DFT results

We ran r2SCAN+rVV10 on ZnSeBr (P2/m) and found that its V/N is 26.1 Å³/atom.

When DyTmAg2Te4 (Cmm2) is calculated with r2SCAN+rVV10, the V/N is 28.7 Å³/atom.

When Yb3Co2H12 (P-3m1) is calculated with DFT-r2SCAN, the V/N is 8.7 Å³/atom.

When Fe2Ni8Ir (C2/m) is calculated with DFT-r2SCAN, the V/N is 11.2 Å³/atom.

We ran DFT-r2SCAN on Sc4C2Bi (R-3m) and found that its V/N is 18.5 Å³/atom.

When HfNi6Al6 (Immm) is calculated with DFT-r2SCAN, the V/N is 12.9 Å³/atom.

When SrCuNb2O6F (I-4m2) is calculated with DFT-r2SCAN, the V/N is 13.2 Å³/atom.

We ran DFT-r2SCAN on Pd2Pt5Ga (Pbam) and found that its V/N is 15.0 Å³/atom.

When Hf2Rh4Pt2B (I4/mmm) is calculated with DFT-r2SCAN, the V/N is 14.5 Å³/atom.

When Ta2NbTe2Se4 (P3m1) is calculated with r2SCAN+rVV10, the V/N is 24.7 Å³/atom.

We ran DFT-r2SCAN on SrAuF6 (C2/m) and found that its V/N is 14.2 Å³/atom.

We ran DFT-r2SCAN on ZrMn6Sn6 (P6/mmm) and found that its V/N is 18.8 Å³/atom.